OFR2 run on HfNb3 in P4/mmm finished: N(E) within ~0.2 eV of E_F = 1.662 states/eV per atom, Fermi velocity averaged over the Fermi surface = 4.270 10⁵ m/s
DFT (LDA) run on tetragonal RuSc2Mg3 in P4/mmm, No. 123 finished: N(E) within ~0.2 eV of E_F = 0.456 states/eV per atom
DFT-r2SCAN run on TiMo4Al3 in I4/mmm, on the lattice of TiCu4Al3 finished: N(E) within ~0.2 eV of E_F = 1.008 states/eV per atom
DFT (LDA) run on trigonal ZrScMg in P3m1, No. 156 finished: N(E) within ~0.2 eV of E_F = 1.187 states/eV per atom